{"compound": "O vacancy with added NH near the interface of monoclinic HfO2(001) on amorphous SiO2", "system": "2.0 angstroms inside the SiO2 (amorphous) from interface 1", "method": "HISS", "remark": "one site in one model; a nearby site is lower; a lower state of another sort isn't counted; not checked against measurements", "E_b (positive if bound) relative to an isolated NH radical at fixed charge 0 [eV]": 6.59, "binding energy (positive if bound) relative to a free NH radical (Fermi level at the CBM of monoclinic HfO2) [eV]": 6.59}